{"formula": "SbAs3Te6", "sg": "P2_1/m", "case": "Pb atom occupying an As lattice site (Pb_As) (site 1 of 3), 1 in 12", "xc": "optB88-vdW", "remark": "doubtful: it includes the strain energy of another functional's geometry", "energy of substitution [eV]": -0.1}
{"formula": "InGaS3", "sg": "P6_1", "case": "P atom occupying a S lattice site (P_S) (site 2 of 3), 1 in 18", "xc": "DFT (PBEsol)", "energy of substitution [eV]": 2.1}